{"compound": "Ru2Si", "space_group": "Pnma, No. 62", "method": "rev-vdW-DF2", "enthalpy of formation [eV atom⁻¹]": -0.35}
{"compound": "β-Ga2O3", "space_group": "C2/m", "system": "interstitial Ga, charge +2, spin 1/2, about Cs symmetry, nucleus: O with 4 Ga at 1.90 to 2.17 Å, 2.93 Å from the atom with the most spin", "method": "DD-PBE0 on HSE06 geometries", "remark": "this charge is never the stable one", "a_iso(¹⁷O) [MHz]": -77.7, "b(¹⁷O) in A∥ = a + 2b [MHz]": -10.0, "quadrupolar coupling constant χ of oxygen-17 [MHz]": -2.68, "net unpaired spin inside the atomic Voronoi polyhedron [electrons]": 0.069}
{"compound": "Al(CH3CH(CH2)CH3)2(ad) → Al(CH3CH(CH2)CH3)(ad) + CH3CH(CH2)CH3(ad) on RhAl(110) (Al/Rh-terminated)", "method": "harmonic transition-state theory on optB88-vdW//rev-vdW-DF2", "remark": "the same calculation in rev-vdW-DF2 missed its lab check on barriers", "log10 k_fwd (s⁻¹) at 200 °C": 7.5, "log10 k_fwd (s⁻¹) at 300 °C": 8.4, "log10 k_fwd (s⁻¹) at 400 °C": 9.0, "log10 of the site-normalized backward rate constant in s⁻¹ at unit coverages, 300 °C": 9.5}
{"compound": "aqueous-phase attack of the OH⁻ ion that cleaves the Si–N bond of SiF3-NHSi(OH)3 (a cluster representing silicon nitride)", "system": "3 further explicit waters, etchant at 1 mol/L, associative path", "method": "ωB97M-V/SMD//B3LYP-D4", "remark": "this method missed its lab check; the change with temperature is unreliable; ωB97M-V's Si-N barriers are far below those from measured etch rates", "ΔG‡(80 °C, largest rise from reactants or any earlier minimum) [kJ/mol]": 68.1, "log₁₀(k_TST/s⁻¹) per bond (80 °C, [etchant] = 1 M)": 2.8}
{"compound": "single Zr adatom on the Si-terminated (021) surface of C49-ZrSi2", "system": "ideal cut", "method": "r2SCAN meta-GGA", "remark": "not checked against measurements; a lower form of the defect may exist; uses lower magnetic states in which it wasn't relaxed; another, rearranged cut of this plane is lower; this ideal face wouldn't be stable in equilibrium", "Vineyard prefactor for hopping along [100] [THz]": 12, "magnitude of the imaginary frequency at the saddle point, along [100] [THz]": 2.3}
{"compound": "am-InGaZnO4", "system": "O atom (neighbours Ga at 1.85 Å (which has 4 O), Zn at 1.97 Å (4 O), Zn at 1.98 Å (4 O); 6.16 Å from the defect) at an O vacancy holding one H (charge 0; as H on metal; the missing O was bonded to 3 In and 1 Zn; nearest metals In at 2.1 Å, Zn at 2.3 Å, In at 2.5 Å, In at 2.8 Å and Ga at 3.0 Å)", "method": "HSE06 on r2SCAN geometries", "remark": "not checked against measurements; a learned potential made the glass; this form is never the stable one in HSE06", "isotropic ¹⁷O hyperfine constant a_iso [MHz]": -67.0, "principal value of A(¹⁷O) with the smallest magnitude [MHz]": -56.3, "¹⁷O hyperfine coupling Ayy (intermediate-magnitude principal value) [MHz]": -56.6, "oxygen-17 principal hyperfine parameter A of largest magnitude [MHz]": -88.0}
{"compound": "SiClF* → SiCl* + F* on the Si-terminated NbSi2(10-12) surface", "method": "rev-vdW-DF2", "remark": "the surface itself rearranges", "F-Si bond length in the transition state (breaking bond) [Å]": 2.24, "imaginary frequency of the transition state (magnitude, rigid slab) [cm⁻¹]": 162, "Bader charge on the adsorbate in the transition state (net) [e]": -0.74, "change in forward activation energy on including zero-point energy [eV]": -0.03}
{"compound": "o-Hf0.25Zr0.75O2 (Pca2₁, polar) with 1.56% of O sites vacant and uncompensated", "system": "stress-free, one quasi-random Zr24Hf8O63 cell, single domain, axis 1 the long one and 3 along the polarization as counted from fluorite", "method": "r2SCAN meta-GGA", "remark": "not checked against measurements", "C44 [GPa]": 88, "C55 [GPa]": 86, "C66 [GPa]": 125}
{"compound": "clean Si(001)-2×1", "system": "band of the symmetric Si-H stretch of SiH3 bonded to Si (one mode per cell) at the reacting site after the step SiH4(g) → SiH3* + H* (at the two atoms of one dimer (bare Si and bare Si)), 2.4 nm² cell", "method": "DFT (PBEsol)", "remark": "not checked against measurements; the product may have lower forms", "infrared intensity I⊥ (per cell, field perpendicular to the surface plane) [km/mol]": 12}
{"compound": "TiO2 (anatase, 8 f.u.) with Y on 2 of the Ti sites and 2 H in interstitial positions", "system": "lowest arrangement found, stress-free, space group P1, the ideal anatase cell's axes a ≤ b", "method": "DFT-LDA", "remark": "the same calculation in r2SCAN+rVV10 missed its lab check; the anatase cell is partly reconstructed", "polar soft-mode frequency ωSM along a [cm⁻¹]": 116, "soft-mode frequency (E ∥ b) [cm⁻¹]": 37, "soft-mode frequency (E ∥ c) [cm⁻¹]": 224, "relative weight of the soft mode in the phonon part of the permittivity (E ∥ a)": 0.17, "fractional soft-mode contribution to ε_ion along b": 0.22, "soft-mode share of the c-axis lattice permittivity": 0.12}
{"compound": "monoclinic hafnium(IV) oxide", "space_group": "P21/c, No. 14", "system": "C interstitial, net spin 1 μB at charge +3 and 0 μB at charge +2, in a metastable form at charge +3", "method": "DD-r2SCAN", "remark": "one charge is never the lowest (negative U); such values missed their lab check", "reorganization energy in charge state +3, from the optimized geometry of charge state +2 [eV]": 1.34, "dimensionless Huang–Rhys coupling constant S for the defect relaxing in charge state +3 from its charge +2 geometry": 37, "effective vibrational quantum ħΩ at charge +3 along the generalized coordinate Q between charge states +3 and +2 [meV]": 32, "reorganization energy in charge state +2, from the optimized geometry of charge state +3 [eV]": 1.72, "dimensionless Huang–Rhys coupling constant S for the defect relaxing in charge state +2 from its charge +3 geometry": 41, "effective vibrational quantum ħΩ at charge +2 along the generalized coordinate Q between charge states +3 and +2 [meV]": 38}
{"compound": "gaseous Hf(SiCl(OSiH3)2)Cl3", "method": "ωB97X-D3(BJ)", "dipole moment [D]": 0.68}
{"compound": "CuAl2 (copper dialuminide)", "space_group": "I4/mcm, No. 140", "system": "substitutional Ge on the Cu site", "method": "RPBE", "remark": "not checked against measurements", "ΔEf relative to the most stable Ge site (Cu-rich limit set by E_f = 0 for a native defect) [eV]": 1.12, "ΔEf relative to the most stable Ge site (Al-rich limit set by E_f = 0 for a native defect) [eV]": 0.00, "formation energy relative to the most stable Ge site, at the midpoint of the chemical potential range [eV]": 0.55}
{"compound": "gaseous EtCp", "system": "name: ethylcyclopentadienyl radical", "method": "PBE0-D3(BJ)//ωB97X-D3(BJ)", "remark": "a ground state's spin is unsure", "adiabatic IE [eV]": 7.82}
{"compound": "CaZrO3 in its perovskite form", "system": "(001) film at -2% biaxial strain, space group P21/m", "method": "r2SCAN+rVV10", "remark": "not checked against measurements", "average Ca bond length [Å]": 2.411, "smallest nearest-neighbor distance around Ca [Å]": 2.284, "ECN of Ca": 6.3, "max. Ca displacement from ideal site [Å]": 0.32, "average Zr bond length [Å]": 2.084, "smallest nearest-neighbor distance around Zr [Å]": 2.063}
{"compound": "non-crystalline In–Ga–Zn oxide with [In]:[Ga]:[Zn] = 1:2:1", "system": "Zn atom (bonded to 4 O and 1 H; to 4 O without the defect; 2.02 Å from the defect) at an O vacancy holding two H (charge 0; as two H on metals; the missing O was bonded to 1 In, 2 Ga and 1 Zn; nearest metals Zn at 1.9 Å, Ga at 2.0 Å, In at 2.2 Å, Ga at 3.0 Å and Ga at 3.2 Å)", "method": "r2SCAN meta-GGA", "remark": "such values missed their lab check; a learned potential made the glass; includes a lasting rearrangement of the glass; the sign means little, as η is near 1", "⁶⁷Zn quadrupole coupling constant (C_Q) [MHz]": -22.9, "η (EFG)": 1}